Computed values

The As_N–Be_Ga center in Ga1 N1 (in its lowest form at each charge) was studied in HSE06 (remark: not checked against measurements), where its V_rel (q = 0) equals 8.6 Å3, its slope of the defect formation energy versus biaxial strain in the (001) plane (tensile positive) for charge state 0 equals -140 meV/%, its dE_f/dε for uniaxial stress ∥ [100] (ε > 0 in tension, q = 0, min. over orientations) equals -58 meV/% and its highest slope of formation energy vs. tensile strain among defect orientations, uniaxial stress along [100], charge 0 equals -42 meV/%.

an ordinary near-interfacial Si-Si bond in atomistic model 2 of SiO₂ on a Si(001) substrate (1.9 Å into the Si from interface 1, total charge 0, reaction: Si-Si + HF → Si-F + H-Si) was studied in r2SCAN (remark: one path at one site in one model; an end point may not be fully relaxed; the reactants have a lower arrangement; not checked against measurements), where its ETS − EIS equals 1.50 eV and its ΔE_rxn equals -0.87 eV.

An O vacancy holding one H (charge 0; as H on metal; the missing O was bonded to 1 In, 1 Ga and 2 Zn; nearest metals Ga at 1.9 Å, Zn at 2.0 Å, Zn at 2.3 Å, In at 2.8 Å and Ga at 3.6 Å) in amorphous In-Ga-Zn-O (In:Ga:Zn = 1:3:6) was studied in HSE06 (remark: not checked against measurements; a learned potential made the glass; it may ionize in a larger cell), where its energy relative to the average of the two neighboring charge states (positive if this form is never stable) equals 0.63 eV.

Mnᵢ in Al7 N8 Sc1 (Cm) (an ordered alloy, in the growth that favours it most, with chemical potentials relative to the elements of 0 eV for Mn) was studied in r2SCAN with HSE06 band edges (remark: a lower state may be missing; the host itself is unstable; the chemical potentials are unsure; an unsure finite-size correction; not checked against measurements), where its E_form at the VBM (q = +4) equals -3.14 eV and its E_form at the VBM (q = +3) equals -2.38 eV.

Co_Sn in rutile SnO₂ (P4₂/mnm) (charge +1, spin 1, about C2v symmetry, nucleus: Sn with 6 O at 2.05 to 2.11 Å, 3.7 Å from the atom with the most spin, mean of 4 alike) was studied in HSE06 (remark: the ground state is unsure), where its local spin population from Voronoi analysis equals 0.000 electrons and its d-projected spin magnetization within the atom's PAW sphere equals -0.001 electrons.

Within LAK ΔSCF on r2SCAN geometries, an O atom (of a hydroxyl; neighbours Ga at 2.00 Å (which has 5 O), In at 2.13 Å (5 O), In at 2.47 Å (5 O); H at 1.000 Å; 1.0 Å from the defect) at interstitial H (charge +1; as a hydroxyl; nearest metals Zn at 2.5 Å, Ga at 2.5 Å, Zn at 2.5 Å, In at 2.7 Å and In at 2.7 Å) in amorphous In-Ga-Zn oxide (In:Ga:Zn = 2:1:2) (remark: a learned potential made the glass; includes a lasting rearrangement of the glass; without the cell's charged background, about 0.2 eV higher per unit of positive charge) is found to have a ΔBE(O 1s) relative to the O mean in the defect-free film of 1.11 eV.

one F atom on free-standing graphene with a six-atom hole (one ring) (where it lands) was studied in RPBE-D3(0) on r2SCAN+rVV10 geometries, where its total magnetic moment equals 1 μ_B, its magnitude of the largest atomic moment opposing the main one, in its PAW sphere equals 0.52 μ_B and its magnitude of the largest atomic moment in its PAW sphere equals 0.54 μ_B.

The reaction La(C2H5)2* + Cl* + C2H6(g) → La(C2H5)3* + HCl(g) at a top La atom (originally bonded to 8 Cl) on LaCl₃(101̄0) facet (1.96 nm² cell) was studied in HSE06-D3(BJ)//r2SCAN+rVV10 (remark: not checked against measurements), where its energy of reaction for ligand uptake equals 3.30 eV.

Within r2SCAN, the Ca_Hf–S_O center in baddeleyite-type HfO₂ (charge +2, at a 3-fold site of O, C1 symmetry) is found to have a ⟨d(S–O)⟩ over 2 O neighbors of the defect S of 1.648 Å and a total spin magnetic moment of 0 μ_B.

CH3 adsorbed on Al-terminated RuAl(100) precovered with 2.5 Me-amd per nm² (1.61 nm² cell, Me-amd: N,N'-dimethylacetamidinate) was studied in optB88-vdW//rev-vdW-DF2 (remark: the same calculation in rev-vdW-DF2 missed its lab check on clean surfaces; the clean surface's cell may differ in width), where its shift in adsorption energy vs. the clean surface (positive if weaker) equals -0.07 eV.

The Ga_In–Fᵢ center in bixbyite In₂O₃ (charge 0, spin 1/2, on the In site with 6 O at a mean 2.18 Å, about C1 symmetry, nucleus: F with 2 In at 2.11 to 2.14 Å and 1 O at 2.34 Å, part of the defect, 2.34 Å from the atom with the most spin) was studied in DD-PBE0 on HSE06 geometries, where its ¹⁹F isotropic hfc constant equals 95.0 MHz, its anisotropic ¹⁹F hyperfine constant b (A∥ = a + 2b) equals 104 MHz and its local spin population from Voronoi analysis equals 0.050 electrons.

The Li_Ga–Zn_Ga center in monoclinic Ga₂O₃ (charge 0, spin 1/2, on the Ga site with 4 O at a mean 1.84 Å and the Ga site with 4 O at a mean 1.84 Å, about C1 symmetry, nucleus: O with 2 Ga at 1.87 to 1.98 Å and 1 Li at 1.93 Å, with the most spin) was studied in r2SCAN on HSE06 geometries, where its electric quadrupole interaction constant eQV_zz/h of O-17 equals -7.44 MHz and its local spin population from Voronoi analysis equals 0.598 electrons.

The Al_Si–V_Si center in 4H-SiC (on the hexagonal site of Si and the quasi-cubic site of Si, net spin 1 μB at charge 0 and 2 μB at charge -1, in a metastable form at charge 0) was studied in HSE06 (remark: the same atoms are lower as another defect; may be a broken-symmetry spin state; the spin is unsure; the pair isn't bound at some charges; such values missed their lab check), where its emission bandwidth at 0 K for electron capture by a center of charge 0 equals 0.34 eV.

Hf₀.₅Zr₀.₅O₂ (polar orthorhombic, No. 29) doped with La and Ta on 6.25% and 6.25% of the cation sites respectively ((001) film at -2% biaxial strain, one quasi-random Hf14Zr14La2Ta2O64 cell, lowest unconstrained path found for polarization reversal in 32 formula units) was studied in PBEsol (remark: not checked against measurements), where its polarization reversal barrier equals 25.7 meV per formula unit.

Zr solute in Ir1 Si1 (Pnma) (rich limits set by the pure elements or spontaneous vacancies, ignoring other compounds) was studied in PBEsol on r2SCAN geometries (remark: the same calculation in r2SCAN missed its lab check; may not be converged with the cell's size; this route is in doubt), where its equilibrium activation energy Q for diffusion via Ir vacancies in the Ir-rich limit, measured from its lowest-energy site equals 4.89 eV and its equilibrium activation energy Q for diffusion via Ir vacancies in the Si-rich limit, measured from its lowest-energy site equals 2.59 eV.

the protonolysis reaction Ga(CH₃)₃(g) + CH₃CH₂OH(g) → Ga(CH₃CH₂O)(CH₃)₂(g) + CH₄(g) was studied in transition-state theory with Eckart tunneling on r2SCAN-D4//ωB97X-D3(BJ) (remark: the same calculation in ωB97M-V missed its lab check on rates), where its log10(k∞/cm³ molecule⁻¹ s⁻¹) at 100 °C equals -16.4, its log10(k∞/cm³ molecule⁻¹ s⁻¹) at 200 °C equals -16.0, its log10(k∞/cm³ molecule⁻¹ s⁻¹) at 300 °C equals -15.7 and its log10(k∞/cm³ molecule⁻¹ s⁻¹) at 400 °C equals -15.5.

gaseous Rh(allyl)(CO)2 (name: (allyl)dicarbonylrhodium) was studied in G0W0@ωB97X-D3(BJ)//ωB97X-D3(BJ) (remark: not checked against measurements), where its binding energy of occupied level 7, counted from the highest, with levels of like energy grouped equals 15.1 eV, its binding energy of occupied level 8, counted from the highest, with levels of like energy grouped equals 15.6 eV, its binding energy of occupied level 9, counted from the highest, with levels of like energy grouped equals 15.7 eV, its binding energy of occupied level 10, counted from the highest, with levels of like energy grouped equals 15.8 eV, its binding energy of occupied level 11, counted from the highest, with levels of like energy grouped equals 16.8 eV and its binding energy of occupied level 12, counted from the highest, with levels of like energy grouped equals 18.8 eV.

Within G0W0@ωB97X-D3(BJ)//ωB97X-D3(BJ), gaseous BH(OH2) (name: aquahydridoboron) (remark: a structure keeps a stray imaginary mode) is found to have a binding energy of occupied level 1, counted from the highest, with levels of like energy grouped of 7.1 eV, a binding energy of occupied level 2, counted from the highest, with levels of like energy grouped of 13.8 eV, a binding energy of occupied level 3, counted from the highest, with levels of like energy grouped of 15.6 eV and a binding energy of occupied level 4, counted from the highest, with levels of like energy grouped of 20.0 eV.

Within LC-ωPBE-D3(BJ)/SMD//B3LYP-D4, the H₂O₂-induced oxidation in water of the In–P linkage in an In(OH)₂(H₂O)–PH₂ cluster representing InP (no further explicit waters, etchant at 1 mol/L, multistep oxidation) (remark: this method missed its lab check; B3LYP-D4 and ωB97M-V disagree, so the saddle may be misplaced; the metal has fewer neighbors than in many solids, so may react far more easily than its film; the metal may hold too few waters; ωB97M-V's barriers on metals are below measured ones) is found to have an effective activation Gibbs energy at 25 °C (maximum rise above the lowest preceding minimum, reactants included) of 144.1 kJ mol⁻¹ and a per-bond log10 TST rate (rate in s⁻¹) for 1 M etchant at T = 25 °C of -12.4.

Within harmonic transition-state theory on r2SCAN+rVV10//rev-vdW-DF2, Al(CH₃)₂BrCl* → Al(CH₃)₂Br* + Cl* over the clean Al-terminated D023-ZrAl₃(110) surface (remark: the same calculation in rev-vdW-DF2 missed its lab check on barriers) is found to have a log10(kf/s⁻¹) at 200 °C of 6.8, a log10(kf/s⁻¹) at 300 °C of 7.8, a log10(kf/s⁻¹) at 400 °C of 8.5 and a log10(k_rev/s⁻¹) at 300 °C, per site at unit coverages of 3.8.

One impact of a neutral 25 eV Ar atom on β-Si₃N₄(0001) slab carrying 6.0 OH and 6.0 NH per square nanometer (incident along the normal, on a line that passes 1.51 Å from H 1.1 Å above the top and 0.44 Å from H 0.5 Å above the top, slab at 0 K, at the moment of the greatest force on the projectile) was studied in PBEsol on r2SCAN geometries (remark: not checked against measurements; one trajectory, not a mean), where its E_pot − E_pot(slab at rest, projectile at ∞) equals 9.22 eV.

Within HSE06, the Fe_Al–V_Al center in theta-Al₂O₃ (C2/m) (in the lowest form on its migration path) (remark: a rival form or path lies close; the supercell may bias an open shell's anisotropy; not checked against measurements) is found to have a lowest eigenvalue of the elastic dipole tensor in charge state -3, with the Fermi level at the VBM (positive for lattice expansion) of -5.0 eV, an elastic dipole tensor, middle principal component, q = -3, EF at VBM, positive if the defect expands the lattice of 10.7 eV and a largest principal elastic dipole component, q = -3, Fermi level referenced to and set at the VBM (positive sign for lattice dilation) of 17.5 eV.

Within ωB97M-V//r2SCAN+rVV10, the reaction MgCl2(NMe3)* + NMe3(g) → MgCl2(NMe3)2* at a top Mg atom (originally bonded to 5 O) on (100)-oriented MgO with a clean surface (1.41 nm² cell) (remark: not checked against measurements; a state may be metastable) is found to have an energy of reaction for ligand uptake of -0.47 eV.

palladium at the coincidence-site-lattice interface between copper (111) and tantalum-terminated rock-salt TaN(111) (most stable site, one solute atom per 0.72 nm², matched at 13:9 surface cells, rotated by 13.9°, TaN strained by -2.3% and -2.3%) was studied in r2SCAN (remark: an idealized interface, with no sites tried inside the TaN; the partner has distorted), where its distance between the palladium solute and its closest copper neighbor equals 2.48 Å, its distance between the palladium solute and its closest tantalum neighbor equals 2.67 Å, its Bader partial charge of the Pd impurity atom equals -0.73 e and its Voronoi atomic volume of segregated Pd equals 13.2 Å3.

interstitial O near the interface of amorphous Al2O3 on amorphous InGa3Zn2O8 (2.2 Å into the amorphous InGa3Zn2O8 from interface 1, bonded to 1 Al + 1 In + 1 Zn at charge +2, bonded to 2 Al + 1 Ga + 1 Zn at charge -2, Fermi level at the VBM of amorphous InGa3Zn2O8, against O2 molecules) was studied in r2SCAN (remark: one site in one model; not converged with the cell's size; its depth differs with its charge; not checked against measurements), where its ΔHf (q = -1) equals 2.40 eV.

Within LAK on r2SCAN geometries, an O atom (neighbours Ga at 1.82 Å (which has 4 O), Ga at 1.90 Å (3 O), Zn at 1.96 Å (4 O); 3.5 Å from the defect) at an O vacancy (charge 0; the missing O was bonded to 3 Ga; nearest metals Ga at 1.5 Å, Ga at 1.9 Å, Ga at 2.1 Å, Zn at 3.2 Å and Zn at 3.6 Å) in amorphous Ga-Zn oxide (Ga:Zn = 1:1) (remark: such values missed their lab check; a learned potential made the glass; includes a lasting rearrangement of the glass) is found to have a ¹⁷O quadrupolar coupling constant C_Q of 4.57 MHz and an electric field gradient asymmetry parameter of 0.64.

An O atom (neighbours Ga at 1.84 Å (which has 4 O), Ga at 1.89 Å (4 O), Zn at 1.96 Å (4 O)) in amorphous In-Ga-Zn-O (In:Ga:Zn = 1:4:1) (defect-free, quenched sample 7, 1 eV broadening, energy scale calibrated to ZnO's measured peak) was studied in LAK with a full core hole on r2SCAN geometries (remark: not checked against measurements; a learned potential made the glass), where its O K-edge absorption cross section at the 1st of 4 peaks equals 0.85 Mb, its O K-edge XAS intensity at the top of peak 2 of 4 (as a cross section) equals 1.17 Mb, its O K-edge absorption cross section at the 3rd of 4 peaks equals 0.98 Mb and its absolute height of the 4th of 4 oxygen K-edge XAS peaks equals 0.38 Mb.

Within HSE06 on r2SCAN+rVV10 geometries, a free-standing (110) film of 8 cation layers cut from monoclinic (P21/c) Hf0.5Zr0.5O2 (Hf and Zr in alternate planes, with 1 × (3 O replaced by 2 N) on each face per 38 Å² cell) (remark: not checked against measurements; the k-mesh can miss a band edge) is found to have an ionization energy of the surface with the higher vacuum level of 5.64 eV, an ionization potential (IP) at the face with the lower vacuum level of 5.31 eV, an E_vac − E_CBM at the surface with the higher vacuum level of 1.76 eV, an electron affinity χ at the face with the lower vacuum level of 1.42 eV and a calculated band gap (counting any surface states) of 3.9 eV.

The C_N–Ca_Al center in Al1 N1 (charge +4, C1 symmetry, local vibrational mode: the only one, mainly a stretch of N-C) was studied in HSE06 at r2SCAN's lattice, where its harmonic vibrational frequency equals 2233 cm^-1.

Hᵢ in Ga1 P1 (net spin 1 μB at charge 0 and 0 μB at charge -1, in a metastable form at charge -1) was studied in DD-r2SCAN (remark: one charge is never the lowest (negative U); such values missed their lab check), where its emission bandwidth at 0 K for electron capture by a center of charge 0 equals 0.17 eV and its emission linewidth at 0 K for hole capture by the -1 charge state equals 0.18 eV.

Within HSE06 ΔSCF on r2SCAN+rVV10 geometries, an F atom (in C2F3O2; bonded to C, and to Y of the surface) of the adsorbed product of the step OH* + CF3COOH → O2CCF3* + H2O on hydroxylated cubic bixbyite Y₂O₃(111) (3.1 bridging OH/nm²) (coverage 0.52 per nm²) (remark: not checked against measurements; the product may have lower forms) is found to have a F 1s binding energy shift relative to F bonded to C in gas-phase CF₃COOH of -1.57 eV.

Cᵢ in zinc-blende BP (neutral, 1e20 defects/cm³) was studied in PBEsol (partly with r2SCAN force constants) + T-matrix and Boltzmann transport (remark: the same calculation in r2SCAN missed its lab check; from a small supercell, whose images affect the defect strongly; the force constants are rough), where its ⟨τph-def⁻¹⟩ at 1.5 THz equals 1.5 ns⁻¹, its ⟨τph-def⁻¹⟩ at 2 THz equals 6.4 ns⁻¹, its ⟨τph-def⁻¹⟩ at 3 THz equals 110 ns⁻¹, its ⟨τph-def⁻¹⟩ at 4 THz equals 290 ns⁻¹, its ⟨τph-def⁻¹⟩ at 6 THz equals 150 ns⁻¹ and its ⟨τph-def⁻¹⟩ at 8 THz equals 110 ns⁻¹.